Calculated properties

1. Sc₂Pt₅Al (Pbam): r2SCAN meta-GGA plasma frequency 2.93 eV, rms Fermi velocity 2.84 ×10⁵ m/s, resistivity times mean free path 18.9 ×10⁻¹⁶ Ω m², lowest plasma frequency 2.56 eV, highest plasma frequency 3.37 eV, resistivity times mean free path along best axis 15.6 ×10⁻¹⁶ Ω m²
2. LaY₂Ni₉ (R-3m): r2SCAN meta-GGA bulk modulus 137 GPa